{"compound": "MgAuZn2", "space_group": "I-4m2", "method": "AM05", "formation energy [eV per atom]": -0.2}
{"compound": "Sn4Si4CGe7", "space_group": "Cm", "method": "PET-OMAD-S+D3(BJ) (machine-learned potential)", "formation energy [eV per atom]": 0.2}
{"compound": "TiPt6Ga", "space_group": "P4/mmm", "system": "Au substitutional on Pt (next to 2 Ga, 8 Pt and 2 Ti), 1 in 24", "method": "PET-OMat-S (machine-learned potential)", "substitution energy [eV]": 0.7}
{"compound": "SrRu2Ge2", "space_group": "I4/mmm", "system": "(101) surface, 11.9 Å film", "method": "OFR2", "work function [eV]": 4.5}
{"compound": "MoVS3Se", "space_group": "Cm", "system": "freestanding sheet, 2 layers", "method": "HSEsol", "density of states within about 0.2 eV of the Fermi level [states/eV per atom]": 0.332}
{"compound": "BaGa4", "space_group": "I4/mmm", "system": "Ca substitutional on Ba, 1 in 5", "method": "hybrid DFT (HSE06)", "density of states within about 0.4 eV of the Fermi level [states/eV per atom]": 0.210}
{"compound": "Sc3GaN4", "space_group": "C2/m", "system": "(010) surface, 4.7 Å film", "method": "hybrid DFT (HSE06)", "electron affinity [eV]": 2.6}
{"compound": "Ni4Cu3Al", "space_group": "Pmm2", "system": "Hg substituting for Al, 1 in 4", "method": "r²SCAN+rVV10+SOC", "density of states within about 0.4 eV of the Fermi level [states/eV per atom]": 0.806}